{"compound": "(101) surface of α-cristobalite SiO₂ with 4.9 Q³ silanols/nm²", "system": "band of the rock of CH3 bonded to Ga (3 modes per cell) at the reacting site after the step O-H* + GaMe3 → O-GaMe2* + CH4, lateral cell size 1.6 nm²", "method": "rev-vdW-DF2", "remark": "such values missed their lab check in r2SCAN+rVV10; the product may have lower forms", "harmonic vibrational frequency (intensity-weighted average) [cm-1]": 738}
{"compound": "β-silicon nitride", "space_group": "P6₃/m", "system": "Hf–C defect pair (HfSi–CSi), charge -3, C1 symmetry, local vibrational mode: the highest of 2 found about its light atoms, mainly a stretch of N-C", "method": "PBEsol at r2SCAN's lattice", "remark": "the defect has a further local mode, which wasn't calculated", "harm. freq. [cm-1]": 1274}
{"compound": "hydroxylated alpha-Al₂O₃ (0001) carrying 15.3 × 10¹⁴ bridging OH/cm²", "system": "band of the O-H stretch of weakly hydrogen-bonded OH bonded to two Al and Mo (one mode per cell) at the reacting site after the step O-H* + O-MoF5* → (O)2MoF4* + HF (earlier: MoF6 binds at O-H and loses F as HF), lateral cell size 1.4 nm²", "method": "r2SCAN+rVV10", "remark": "such values missed their lab check in r2SCAN+rVV10; the product may have lower forms", "harm. freq. [cm-1]": 3768, "vibrational wavenumber in the harmonic approximation with hydrogen exchanged for deuterium [cm-1]": 2744}
{"compound": "Si(001)-(2×1):H surface (termination intact outside the sites involved)", "system": "band of the scissor of SiH2 bonded to Cl and Sn (one mode per cell) at the reacting site after the step SiH2Cl2(g) → SiH2Cl* + Cl* (at the two atoms of one dimer (bare Si and bare Sn)), lateral cell size 2.4 nm²", "method": "DFT (PBEsol)", "remark": "the product may have lower forms", "harm. freq. [cm-1]": 878}
{"compound": "3C-gallium(III) phosphide", "system": "interstitial H (Hᵢ), charge -1, C3v symmetry, local vibrational mode: the highest of 2, mainly a stretch of Ga-H", "method": "r2SCAN meta-GGA", "remark": "rough, as the stretch pulls hard on its neighbours", "harm. freq. [cm-1]": 1323, "ω_harm (64-site cell, 1 k-point) [cm-1]": 1325, "ω_harm (defect H → D) [cm-1]": 940}
{"compound": "AlN(10-10), with one NH2 on each top Al and one H on each top N", "system": "band of the bend of NH bonded to three Al (the highest in wavenumber of 3 such; one mode per cell) at the reacting site after the step N-H* + HfCl4 → N-HfCl3* + HCl, 0.9 nm² cell", "method": "r2SCAN+rVV10", "remark": "noisy force constants; the product may have lower forms", "harm. freq. [cm-1]": 1103, "vibrational wavenumber in the harmonic approximation with hydrogen exchanged for deuterium [cm-1]": 824}
{"compound": "4H-silicon carbide", "system": "F–B defect pair (Fᵢ–B_C), 4H polytype, charge 0, Cs symmetry, local vibrational mode: the 2nd highest of 2, in a phonon gap", "method": "HSE06 at r2SCAN's lattice", "remark": "its lab check passed, but had no case like this", "harm. freq. [cm-1]": 691}
{"compound": "gaseous B(SH)⁻", "system": "doublet, anion of: (sulfanyl)boron", "method": "ωB97X-D3(BJ)", "harmonic vibrational wavenumber (mode 1 of 3, in increasing order) [cm-1]": 602, "harmonic vibrational wavenumber (mode 2 of 3, in increasing order) [cm-1]": 750, "harmonic vibrational wavenumber (mode 3 of 3, in increasing order) [cm-1]": 2192}